## Au_Ti in a-Ti$_{47}$N$_{33}$O$_{20}$, arithmetic mean over sites
PBEsol on r²SCAN geometries results
remark: not checked against measurements; a learned potential made the glass; some hops don't start from their lowest state; only 2 sites gave a value; sites were chosen for an easy hop of the host's atom
jump barrier into an adjacent titanium vacancy: 1.05 eV

## Au on Ti's site in amorphous Ti38B25N37, mean over sites
DFT (r2SCAN) results
remark: not checked against measurements; a learned potential made the glass; only 2 sites gave a value; sites were chosen for an easy hop of the host's atom
jump barrier into an adjacent titanium vacancy: 0.62 eV

## Pd on Ti's site in amorphous TiSi, mean over sites
DFT (r2SCAN) results
remark: not checked against measurements; a learned potential made the glass; other atoms move most in some hops; sites were chosen for an easy hop of the host's atom
jump barrier into an adjacent titanium vacancy: 0.33 eV